r2SCAN meta-GGA run on Al-terminated L12 Al3Sc(100) with one adsorbed N atom per cell, 134 Å² surface cell (remark: not checked against measurements) finished: share of surface-reflected electrons that conserve k∥ = 0.51, share of reflected electrons that change band = 0.26
B2GP-PLYP-D3(BJ)//ωB97X-D3(BJ) run on I⁻ + GeH⁺ ion-pair channel of gas-phase GeHI under electron impact (remark: not checked against measurements) finished: thermochemical reaction threshold ΔE(0 K) = 7.65 eV
ωB97M-V//ωB97X-D3(BJ) run on gaseous BCl3(NH3), name: amminetrichloroboron finished: proportion of Cl 3p character in the vertically ionised molecular orbital = 100 %, RMS radius of the vertically ionized orbital = 2.1 Å
PBEsol on r²SCAN+rVV10 geometries run on free-standing (1̄01) slab of monoclinic (P21/c) ZrO₂ with 8 cation layers, O → NH substitution, 1 per 35 Å² on each side (remark: not checked against measurements; sensitive to the arrangement of H) finished: abs. face-to-face vacuum-level offset = 0.00 eV
r²SCAN + a Boltzmann size-effect model run on MgNiGe (space group Pnma), (100) single crystal, in-plane transport perpendicular to [010], fully diffuse surface scattering (p = 0) (remark: not checked against measurements; its bulk resistivity comes from a calculation that missed its lab check) finished: ρ_film (5 nm, 295 K) = 30.6 μΩ-cm, ρ_film (10 nm, 295 K) = 23.7 μΩ-cm, ρ_film (20 nm, 295 K) = 20.2 μΩ-cm
HSE06 ΔSCF on r²SCAN geometries run on amorphous indium-gallium oxide (3:1 In:Ga), In atom (with a share of the trapped electrons; neighbours O at 2.09, 2.10, 2.13 and 2.37 Å; nearest metal In at 2.98 Å; 3.73 Å from the defect) at interstitial H (charge -1; as a hydroxyl; nearest metals In at 2.6 Å, In at 2.8 Å, In at 2.8 Å, In at 2.9 Å and Ga at 3.0 Å) (remark: not checked against measurements; a learned potential made the glass; the structure isn't a minimum in HSE06; it may ionize in a larger cell; metals trap two of the electrons, and in HSE06 such forms are almost never as stable as charge +1; includes a lasting rearrangement of the glass; without the cell's charged background, about 0.2 eV higher per unit of positive charge) finished: In 3d chemical shift in binding energy, referenced to the average of all In sites in the defect-free film = -0.18 eV
r2SCAN meta-GGA run on CuAl2 (space group I4/mcm), free-standing 0.95 nm diameter [110] nanowire, 42 atoms per repeat, as Al28Cu14 (remark: this method missed its lab check on elements' work functions) finished: work function Φ = 4.24 eV
ωB97M-V/C-PCM//B3LYP-D4 run on Si–Ge bond cleavage by aqueous OH⁻ in Si(OSiH₃)(GeH₃)₂-GeH₃ (a cluster model of SiGe beneath its native oxide), with 3 extra explicit water molecules and 1 M etchant, via an associative route (remark: this method missed its lab check) finished: Gibbs free energy of the reactant complex relative to the separated reactants at 25 °C = 44.8 kJ/mol, Gibbs free energy of the first intermediate (adduct) relative to the separated reactants at 25 °C = -7.8 kJ/mol, Gibbs free energy of TS2 (Si–Ge bond cleavage) relative to the separated reactants at 25 °C = -8.1 kJ/mol, Gibbs free energy change at 25 °C from the separated reactants to the second intermediate, with the bond broken and a new group bonded to the central atom = -26.6 kJ/mol, G(TS3, H transfer) − G(isolated reactants) at 25 °C = -14.3 kJ/mol, free energy of the product complex with respect to the isolated reactants at 25 °C = -94.6 kJ/mol
r²SCAN+rVV10 run on O2 adsorbed on α-quartz SiO2(0001) with 9.7 geminal silanols per nm², coverage 0.70 per nm², intact finished: net charge of the adsorbed species by Bader partitioning = -0.01 e, shift in the local vacuum level above the surface upon adsorption = -0.03 eV, magnitude of the net Hirshfeld spin moment on the adsorbate = 1.98 μ_B
ωB97M-V/C-PCM//B3LYP-D4 run on aqueous cleavage of the Ti-N bond of Ti(NH2)3-NHTi(NH2)3 (a cluster model of a nitrogen-rich nitride of Ti) by H2O2 (keeping its O-O bond), with 3 extra explicit water molecules and 1 M etchant, route where the new group first attaches to the metal (remark: this method missed its lab check; includes the metal's uptake of water; the metal may hold too few waters; forms with a further bridge, which can be much lower, were left out) finished: Gibbs free energy of the reactant complex relative to the separated reactants at 25 °C = -323.4 kJ/mol, Gibbs free energy at 25 °C of intermediate Int1 (after the metal binds a new ligand other than water, before bond cleavage) referenced to the infinitely separated reactants = -351.2 kJ/mol, relative free energy of the second transition structure (H transfer) at 25 °C, with the sum of the isolated reactants set to zero = -339.7 kJ/mol, ΔG of the second intermediate vs. separated reactants (bond intact, new ligand other than H2O on the metal, 25 °C) = -359.6 kJ/mol, free energy at 25 °C of the third activated complex (cleavage of the Ti-N bond) with the separated reactants taken as zero = -321.2 kJ/mol, free energy of the product complex with respect to the isolated reactants at 25 °C = -415.3 kJ/mol
r²SCAN-D4//ωB97X-D3(BJ) run on the gas-phase dissociative electron attachment e⁻ + ZnH(OSiMe3) → ZnH⁻ + OSiMe3 (remark: not checked against measurements) finished: thermochemical reaction threshold ΔE(0 K) = 3.66 eV
r²SCAN-D4//ωB97X-D3(BJ) run on the gas-phase ion-pair formation e⁻ + Al(PH3) → Al⁻ + PH3⁺ + e⁻ (remark: not checked against measurements) finished: thermochemical reaction threshold ΔE(0 K) = 9.55 eV
a collision-limit estimate on r²SCAN-D4//PBE0-D3(BJ) run on the gas-phase reaction Ga(NMe2)3 → Ga(NMe2)2 + NMe2 (remark: not checked against measurements) finished: log10 of the upper-bound first-order rate constant (s⁻¹) in the high-pressure limit at 200 °C = -9.9, log10 of the upper-bound first-order rate constant (s⁻¹) in the high-pressure limit at 300 °C = -4.6, log10 of the upper-bound first-order rate constant (s⁻¹) in the high-pressure limit at 400 °C = -0.9
HSE06-D3//r²SCAN+rVV10 run on SiF4 adsorbed on bare rutile SnO2(110), coverage 0.78 per nm², intact (remark: not checked against measurements; depends on the slab's thickness; at best metastable, as a reacted form is lower in r2SCAN+rVV10) finished: adsorption energy E_ads (negative = exothermic) = -0.90 eV
LC-ωPBE-D3(BJ)/SMD//B3LYP-D4 with no outer waters and a literature proton hydration energy run on aqueous protolytic equilibrium [Ni(C₂H₇NO)(H₂O)₄]²⁺ ⇄ [Ni(C₂H₆NO)(H₂O)₄]⁺ + H⁺, ligand, in any protonation state: ethanolamine (remark: the same calculation in ωB97M-V/SMD missed its lab check; the method's mean absolute error on like measurements is 4.1 log units) finished: −log K_a at 25 °C = 12.6
PBE0-D3(BJ) run on the gas-phase reaction B(OiPr)3 → BH(OiPr)2 + Me2CO finished: imaginary frequency of the transition state (absolute value) = 455 cm-1, d(C-H) of the breaking bond in the transition state = 1.870 Å, d(B-O) of the breaking bond in the transition state = 1.720 Å, forming B-H bond length in the transition state = 1.263 Å
r²SCAN+rVV10 run on pristine W(110), reaction toluidine → C7H8N* + H* (by N-H scission; toluidine = p-toluidine), 1.13 nm² surface unit cell finished: Bader atomic charge of the N atom taking part in the reaction, at the transition state = -1.19 e, Bader atomic charge of the H atom taking part in the reaction, at the transition state = 0.02 e
r²SCAN+rVV10 on r²SCAN geometries run on excess Cu atom dissolved in methylated organosilicate (SiCOH), one –CH3 per Si, charge state q = -1, electron chemical potential at midgap, average over the cells' most stable sites (remark: not checked against measurements; the glass is a bond-switching model) finished: solution energy referenced to bulk Cu = 3.92 eV, solution energy relative to a free copper atom = -0.21 eV
rev-vdW-DF2 run on decomposition of CH₃CH₂CH₃* into CH₃CHCH₃* and H* over Si/Ti-terminated TiSi₂(131) in the C54 phase (lattice constants ordered a < b < c) (remark: not checked against measurements) finished: ΔE of reaction with adsorbates at infinite separation = 0.27 eV
scalar-relativistic Hartree-Fock run on an isolated pair of neutral Ne and V atoms, lowest electronic state found, relative to the separate atoms (remark: not checked against measurements) finished: E_int at R = 0.125 Å = 11310.8 eV, E_int at R = 0.15 Å = 8226.1 eV, E_int at R = 0.2 Å = 4712.8 eV, E_int at R = 0.25 Å = 2936.0 eV, E_int at R = 0.3 Å = 1966.8 eV, E_int at R = 0.35 Å = 1393.1 eV
LAK on r²SCAN geometries run on amorphous indium-gallium oxide (1:5 In:Ga), Ga atom (neighbours O at 1.92, 1.98, 1.99 and 2.02 Å; H at 1.61 Å; nearest metal Ga at 2.90 Å; 1.61 Å from the defect) at an O vacancy holding one H (charge -1; as H on metal; the missing O was bonded to 3 Ga; nearest metals Ga at 1.9 Å, Ga at 2.0 Å, Ga at 2.6 Å, Ga at 3.2 Å and Ga at 3.4 Å) (remark: such values missed their lab check; a learned potential made the glass; metals trap two of the electrons, and in HSE06 such forms are almost never as stable as charge +1; the sign means little, as η is near 1) finished: nuclear quadrupole coupling constant C_Q of ⁷¹Ga = 22.6 MHz, η (EFG) = 0.94
optB88-vdW//rev-vdW-DF2 run on CH₂CC adsorbed on Ru(0001) with a precoverage of 3.9 CN nm⁻², 1.02 nm² surface supercell (remark: the same calculation in rev-vdW-DF2 missed its lab check on clean surfaces; the layer rearranges into a higher form than its reference, and a lower one may exist) finished: formation energy referenced to gas-phase CH₄ and H₂ = 3.46 eV, coverage-induced change in adsorption energy from the clean surface (positive if weaker) = 0.36 eV
LAK on r²SCAN geometries run on amorphous InGaZnO_x (In/Ga/Zn molar ratio 1/1/2), Zn atom (bonded to 4 O; 3.63 Å from the defect) at an O vacancy holding two H (charge +2; as one H on metal and a hydroxyl; the missing O was bonded to 1 In and 3 Zn; nearest metals Zn at 2.0 Å, Zn at 2.0 Å, In at 2.1 Å, Zn at 2.4 Å and Zn at 3.6 Å) (remark: such values missed their lab check; a learned potential made the glass) finished: zinc-67 quadrupolar coupling C_Q = -36.8 MHz
PW6B95-D3(BJ)//ωB97X-D3(BJ) run on vapor-phase conversion of Ru(CO)₃ into RuHI(CO)₃ via HI oxidative addition (remark: the same calculation in ωB97M-V missed its lab check on transition metals' reaction enthalpies) finished: heat of reaction ΔH at 298 K = -233.4 kJ/mol
ωB97M(2)//PBE0-D3(BJ) run on gas-phase reaction PCl2(NiPr2) → PCl2 + NiPr2 (remark: not checked against measurements) finished: BDE_298 = 309.6 kJ/mol
ωB97M-V//ωB97X-D3(BJ) run on gas-phase dissociation Ge(iPr)Cl3⁻ → Ge(iPr)Cl2⁻ + Cl (remark: not checked against measurements) finished: dissociation energy (T = 0 K) = 2.38 eV
DFT (PBEsol) run on rock-salt MgO with 5 Be for Mg in 16 formula units, lowest arrangement found, stress-free, space group P1, pseudocubic axes a ≤ b ≤ c, single domain at 0 K and fixed strain (remark: not checked against measurements; the rock-salt cell is probably only metastable; r2SCAN+rVV10 misses the rise in permittivity seen in real (Be,Mg)O films) finished: effective k value along c over ±1 MV/cm = 10.5, P_c(E_c = 1 MV/cm) − P_c(0) for a field along c = 0.84 μC/cm², energy-storage density W at E = 1 MV/cm (E ∥ c) = 0.42 J/cm³
r2SCAN meta-GGA run on Re (space group P6₃/mmc), vacancy-mediated migration of Cu, occupying the Re lattice site, associated with a missing Re atom finished: q_Bader(Cu) at the transition state = -0.16 e, magnetic moment of Cu at the transition state = 0.0 μ_B, relaxation volume at the saddle point = -6.1 Å³, minimum Cu-Re distance at the transition state = 2.55 Å
r2SCAN meta-GGA run on amorphous InGaZnO_x (In/Ga/Zn molar ratio 4/2/3), In atom (bonded to 6 O; 3.63 Å from the defect) at an O vacancy (charge +2; the missing O was bonded to 2 In, 1 Ga and 1 Zn; nearest metals Ga at 2.0 Å, In at 2.1 Å, In at 2.5 Å, Zn at 2.6 Å and Zn at 3.2 Å) (remark: not checked against measurements; a learned potential made the glass; without the cell's charged background, about 0.2 eV higher per unit of positive charge; with the core hole its sign may differ) finished: initial-state In 1s core-level shift (CLS) from the mean In binding energy in the defect-free film = -0.53 eV, change in the atom's initial-state In 1s binding energy on introducing the defect = -0.05 eV
ωB97M-V//ωB97X-D3(BJ) run on gas-phase dissociation ZrF4(thf)⁺ (in loosely held pieces) → ZrF3(thf)⁺ + F, thf: tetrahydrofuran (remark: not checked against measurements) finished: dissociation energy (T = 0 K) = 2.31 eV
r2SCAN meta-GGA run on amorphous form of InGaZnO₄, In atom (bonded to 5 O; 3.78 Å from the defect) at an O vacancy holding one H (charge +1; as H on metal; the missing O was bonded to 2 In and 1 Ga; nearest metals Ga at 1.9 Å, In at 2.1 Å, In at 2.7 Å, In at 3.5 Å and In at 3.6 Å) (remark: such values missed their lab check, which had only other elements; a learned potential made the glass; the sign means little, as η is near 1) finished: C_Q(¹¹⁵In) = 85 MHz, η (EFG) = 0.98
B2GP-PLYP-D3(BJ)//ωB97X-D3(BJ) run on gas-phase electron-impact reaction e + RuI₂(CO)₄ → RuI₂(CO)₃⁺ + CO + 2e with rearrangement of the cation (remark: not checked against measurements) finished: thermochemical reaction threshold ΔE(0 K) = 9.60 eV